Simulation summary

r2SCAN+rVV10 gives a free-standing (011) film of 3 cation layers cut from polar orthorhombic (Pca21) ZrO2 (polar axis c, bare, faces named by its polarization as cut) (remark: not checked against measurements; the film left that phase as it relaxed, and what it became depends on the search) a cation sublattice layer spacing L1–L2 (L1 at the positive face of the polarization P) of 1.771 Å and a cation sublattice layer spacing L2–L3 (L1 at the positive face of the polarization P) of 1.583 Å. r2SCAN+rVV10 predicts that a free-standing (110) slab of polar orthorhombic (Pca21) HfO2 with 8 cation layers (polar axis c, with 3 NH3 taken up on each face per 36 Å² cell) (remark: not checked against measurements) has a cation interlayer distance d_1,2, counted from the surface and averaged over the two sides of the slab of 1.479 Å, a cation interlayer distance d_2,3, counted from the surface and averaged over the two sides of the slab of 2.091 Å, a cation interlayer distance d_3,4, counted from the surface and averaged over the two sides of the slab of 1.547 Å and a cation interlayer distance d_4,5, counted from the surface and averaged over the two sides of the slab of 2.065 Å.